DFT results

PBEsol predicts that Zn3Mn (space group Pm-3m) (remark: not the ground state) has a crystallographic density Dx of 8.018 g/cm^3, an avg. NN distance rNN of 2.639 Å, a lattice parameter a of 3.732 Å and an average Zn-site bond length (12 nearest neighbors) of 2.639 Å. Measurements on it find a = 3.85 Å (L1_2, alpha, stable below 320 C).